## the reactant complex of the gas-phase ligand exchange TiHI3 + AlH3 → TiH2I2 + AlH2I, singlet
ωB97X-D3(BJ) results
d(Ti–I) for the bond broken by the reaction: 2.53 Å
Mayer bond order (MBO) of the Ti–I bond cleaved during the reaction: 1.30
d(Al–H) for the bond broken by the reaction: 1.67 Å
Mayer bond order (MBO) of the Al–H bond cleaved during the reaction: 0.57
d(Ti–H) for the bond formed by the reaction: 1.90 Å
MBO of the Ti–H bond that forms in the reaction: 0.39